{"formula": "monoclinic ordered Sn0.25Si0.75", "sg": "C2/m", "xc": "r2SCAN+rVV10", "calculated band-gap energy [eV]": 0.22}
{"formula": "chalcopyrite InGaP2", "sg": "I-42d", "xc": "r2SCAN", "cell volume per atom [Å3/atom]": 22.8}
{"formula": "SrPb2SiCl2", "sg": "C2/m", "xc": "PBEsol", "remark": "doubtful: it relaxed to a cell whose proportions differ from the given one's by over 8%", "cell volume per atom [Å3/atom]": 30.4}
{"formula": "orthorhombic AlTa3C", "sg": "Cmcm", "case": "using the Ta3GaC cell parameters", "xc": "r2SCAN+SOC", "electronic density of states near the Fermi level (within about 0.2 eV) [states/eV per atom]": 0.344}
{"formula": "cubic AlRh2Cu", "sg": "Fm-3m", "xc": "PBEsol", "lowest q = 0 optical phonon frequency ν_opt (minus sign if imaginary) [1/cm]": 182.0}
{"formula": "orthorhombic Cd2SrO3", "sg": "Cmmm", "xc": "HSE06", "ΔHf [eV/atom]": -1.41}
{"formula": "monoclinic Os2Ca2Si2C", "sg": "C2/m", "xc": "PBEsol", "ΔHf [eV/atom]": -0.51}
{"formula": "orthorhombic Ir5Re", "sg": "Cmmm", "xc": "HSEsol", "electronic density of states near the Fermi level (within about 0.2 eV) [states/eV per atom]": 0.561, "shear modulus (VRH average) [GPa]": 268.9, "aggregate Young's modulus Y (VRH) [GPa]": 665.0, "ν_VRH": 0.237, "polycrystalline P-wave velocity [km s⁻¹]": 5.823, "transverse sound velocity vt of the polycrystalline aggregate [km s⁻¹]": 3.420}